Computed values

## strontium zinc arsenide (Sr2Zn2As3) [No. 12]
DFT-HSE06 results
computed bandgap: 0.68 eV

## niobium zinc nitride (Nb3Zn3N) [No. 227], (110) facet
DFT-r2SCAN results
specific surface energy: 2.28 J/m^2

## o-thulium manganite
r2SCAN+U results
remark: 4f moments left out
total magnetic moment per atom: 0.80 Bohr magnetons per atom

## ordered Ga0.125Al0.875N [No. 8]
HSE06 with spin-orbit coupling where it matters, at 300 K results
m*_DOS,e (HSE06): 0.30 m₀

## Li2CaAu3 intermetallic [No. 194], (10-11) facet
DFT-r2SCAN results
specific surface energy: 0.77 J/m^2

## Cd4Te3S [Pmm2]
G0W0 with spin-orbit coupling results
computed bandgap: 1.38 eV

## titanium silicide (Ti2Si3) [No. 59], (113) facet
DFT-r2SCAN results
work function Φ: 4.23 eV

## lanthanum bismuth oxide (La3BiO6) [No. 199]
DFT-r2SCAN results
area-weighted mean surface energy from the Wulff construction: 0.69 J/m^2
flatness of the crystal's equilibrium form: 1
elongation of the equilibrium morphology: 1
Wadell sphericity of the Wulff polyhedron: 0.909
energy of formation for a particle 5 nanometres in size: -2.959 eV/atom

## LiRhSi [P4/nmm]
DFT-r2SCAN results
volume: 16.1 Å^3/atom

## tantalum germanide (Ta2Ge) [No. 62], (112) facet
DFT-r2SCAN results
work function Φ: 4.39 eV

## K3V5O14 [P31m], (0001) surface
DFT-r2SCAN results
remark: may be polar
specific surface energy: 0.62 J/m^2

## thionyl fluoride [No. 14]
DD-r2SCANH results
computed bandgap: 10.10 eV

## Li3MgAg6 intermetallic [No. 11], (31-1) facet
DFT-r2SCAN results
specific surface energy: 0.80 J/m^2

## cubic Laves phase Fe2Sc, (110) facet
DFT-r2SCAN results
specific surface energy: 2.07 J/m^2

## Ag(C4H6N2S)(NO3) [P21/c]
r2SCAN+rVV10 results
computed bandgap: 3.03 eV

## Sc6C3Se2 [No. 12]
DFT-r2SCAN results
shear modulus: 70 GPa
Young's modulus (Y): 171 GPa

## CuBa2O2Br [No. 166]
derived from HSE06, and from the study of self-trapping (r2SCAN, with the carrier's self-interaction removed), with any spin-orbit correction results
computed Eg (incl. any SOC shift) − STH level depth: 2.75 eV

## ZrNbSn intermetallic [No. 139]
DFT-r2SCAN results
compression modulus: 131 GPa

## potassium thallium sulfide (KTlS) [No. 11]
r2SCAN+rVV10 results
total magnetic moment per atom: 0.00 Bohr magnetons per atom

## Zr4BN3 [I4/mmm]
r2SCAN+rVV10 results
crystallographic density Dx: 6.90 g/cm^3
atomisation energy per atom: 7.31 eV/atom
N(EF): 0.252 per eV per atom

## HfCu8Si3S12 [No. 1]
B3LYP results
ΔHf: -0.69 eV/atom

## Hg3SeS2 [No. 9]
DFT-r2SCAN results
ΔHf: -0.22 eV/atom

## hafnium zirconium nitride (HfZr2N4) [No. 63], point defect H_i
DFT-r2SCAN results
remark: may include the filling of a band
binding energy of a single interstitial H atom: 0.21 eV

## Cs24Pr8Sb15O48B [No. 156]
DFT-HSE06 results
remark: 4f levels left out
computed bandgap: 3.96 eV